Simulation summary

formula  system  method  remark  result
the reaction BH3* → BH2* + H* on Ir(111) precovered with 1.9 acac per nm²  1.61 nm² cell, acac: acetylacetonate  harmonic transition-state theory on rev-vdW-DF2  this method missed its lab check on clean surfaces' barriers; the saddle is mainly another motion than the bond's breaking; further bonds break past the saddle  log10 k_fwd (s⁻¹) at 200 °C 12.7; log10 k_fwd (s⁻¹) at 300 °C 12.7; log10 k_fwd (s⁻¹) at 400 °C 12.8; log10 of the backward rate constant in site⁻¹ s⁻¹ at 300 °C and unit coverages 12.3
MoO2I* → MoOI* + O* on Mo(111)  -  harmonic transition-state theory on r²SCAN+rVV10//rev-vdW-DF2  the same calculation in rev-vdW-DF2 missed its lab check on barriers; a pose with a barely broken bond is lower  log10 k_fwd (s⁻¹) at 200 °C 5.1; log10 k_fwd (s⁻¹) at 300 °C 6.5; log10 k_fwd (s⁻¹) at 400 °C 7.5
CH3NH2(ads) → CH3NH(ads) + H(ads) on Al/Cu-terminated θ-CuAl2(101)  -  harmonic transition-state theory on RPBE//rev-vdW-DF2  -  log10 k_fwd (s⁻¹) at 200 °C 3.1; log10 k_fwd (s⁻¹) at 300 °C 4.8; log10 k_fwd (s⁻¹) at 400 °C 6.0; log10 of the backward rate constant in site⁻¹ s⁻¹ at 300 °C and unit coverages 2.9; log10 of the probability of reaction per surface impingement from the gas at 300 °C -7.3
the reaction Sc(Me-amd)Cp2* → Sc(CH3NC(CH3)NCH2)Cp2* + H* on Al/Sc-terminated Al3Sc(111) precovered with 2.0 Me-amd per nm²  2.03 nm² cell, Me-amd: N,N'-dimethylacetamidinate  harmonic transition-state theory on optB88-vdW//rev-vdW-DF2  the same calculation in rev-vdW-DF2 missed its lab check on clean surfaces' barriers; may be too fast, as any rise to the separated fragments isn't counted  log10 k_fwd (s⁻¹) at 200 °C 1.7; log10 k_fwd (s⁻¹) at 300 °C 3.5; log10 k_fwd (s⁻¹) at 400 °C 4.8; log₁₀ of the reaction probability per gas-surface collision at 300 °C, without blocking by the layer -5.9
the reaction CH2C(CH)O* → CHC(CH)O* + H* on Al/Ru-terminated RuAl(110)  -  harmonic transition-state theory on r²SCAN+rVV10//rev-vdW-DF2  the same calculation in rev-vdW-DF2 missed its lab check on barriers; the slab's lower magnetic state isn't used  log10 k_fwd (s⁻¹) at 200 °C 3.8; log10 k_fwd (s⁻¹) at 300 °C 5.4; log10 k_fwd (s⁻¹) at 400 °C 6.5; log10 of the backward rate constant in site⁻¹ s⁻¹ at 300 °C and unit coverages 5.5
the reaction Ti(CH3NCH2)(N(CH3)2)3* → Ti(N(CH3)2)3* + CH3NCH2* on Si/Ti-terminated C54-TiSi2(131) (axes a < b < c)  -  harmonic transition-state theory on RPBE//rev-vdW-DF2  -  log10 k_fwd (s⁻¹) at 200 °C 10.1; log10 k_fwd (s⁻¹) at 300 °C 10.6; log10 k_fwd (s⁻¹) at 400 °C 10.9; log10 of the backward rate constant in site⁻¹ s⁻¹ at 300 °C and unit coverages -4.2
reaction Ru(CH2CHCHCH2)(PhEt)* → Ru(PhEt)* + CH2CHCHCH2* on Ru(0001) precovered with 3.8 NH per nm²  1.59 nm² cell, PhEt: ethylbenzene  harmonic transition-state theory on RPBE//rev-vdW-DF2  a bond is so stretched that an adsorbate may be little more than its pieces; the barrier may be far too high, as the path may not begin at the reactant's lowest pose; DFT didn't follow the whole path; may be too fast, as any rise to the separated fragments isn't counted; the reactant is unbound in this method, so this means little  log10 k_fwd (s⁻¹) at 200 °C 1.5; log10 k_fwd (s⁻¹) at 300 °C 3.4; log10 k_fwd (s⁻¹) at 400 °C 4.8
reaction Al(CH3CH(CH2)CH3)(EtCp)* → Al(EtCp)* + CH3CH(CH2)CH3* on Al-terminated NiAl(100)  -  harmonic transition-state theory on optB88-vdW//rev-vdW-DF2  the same calculation in rev-vdW-DF2 missed its lab check on barriers; an adsorbate's ring lies on the surface, and has nearly left its metal  log10 k_fwd (s⁻¹) at 200 °C 5.1; log10 k_fwd (s⁻¹) at 300 °C 6.4; log10 k_fwd (s⁻¹) at 400 °C 7.3; log10 of the backward rate constant in site⁻¹ s⁻¹ at 300 °C and unit coverages 3.7
reaction cyclo[CH2CH2CH2CHCHCH]* → chd* + H* on Si-terminated hexagonal MoSi2(10-11)  chd: 1,3-cyclohexadiene  harmonic transition-state theory on optB88-vdW//rev-vdW-DF2  the same calculation in rev-vdW-DF2 missed its lab check on barriers  log10 k_fwd (s⁻¹) at 200 °C 3.2; log10 k_fwd (s⁻¹) at 300 °C 4.8; log10 k_fwd (s⁻¹) at 400 °C 5.9; log10 of the backward rate constant in site⁻¹ s⁻¹ at 300 °C and unit coverages 3.2
NH2* + O* → NH* + OH* on Rh(100)  -  harmonic transition-state theory on optB88-vdW//rev-vdW-DF2  the same calculation in rev-vdW-DF2 missed its lab check on barriers; the barrier may be too low, as DFT didn't follow the whole path  log10 of the forward reaction rate per site in s⁻¹ at unit coverages and 200 °C 7.5; log10 of the forward reaction rate per site in s⁻¹ at unit coverages and 300 °C 8.3; log10 of the forward reaction rate per site in s⁻¹ at unit coverages and 400 °C 8.9; log10 of the backward rate constant in site⁻¹ s⁻¹ at 300 °C and unit coverages 6.9
cleavage of Al(CH3)2Cl2* into Al(CH3)2Cl* and Cl* on Al/Cu-terminated η2-CuAl(001) (setting with b shortest and a longest)  -  harmonic transition-state theory on optB88-vdW//rev-vdW-DF2  the same calculation in rev-vdW-DF2 missed its lab check on barriers; no saddle, as the path falls straight to the products  log10 k_fwd (s⁻¹) at 200 °C 12.1; log10 k_fwd (s⁻¹) at 300 °C 12.1; log10 k_fwd (s⁻¹) at 400 °C 12.1; log10 of the backward rate constant in site⁻¹ s⁻¹ at 300 °C and unit coverages 11.4
reaction Al(EtCp)Cl* → Al(EtCp)* + Cl* on Al-terminated Ni2Al3(10-11)  -  harmonic transition-state theory on r²SCAN+rVV10//rev-vdW-DF2  the same calculation in rev-vdW-DF2 missed its lab check on barriers  log10 k_fwd (s⁻¹) at 200 °C 11.0; log10 k_fwd (s⁻¹) at 300 °C 11.5; log10 k_fwd (s⁻¹) at 400 °C 11.9; log10 of the backward rate constant in site⁻¹ s⁻¹ at 300 °C and unit coverages 8.5